First-principles data

OsOF₂ (Cmc2₁, orthorhombic) / r²SCAN+rVV10 / atomic volume 11.9 Å3/atom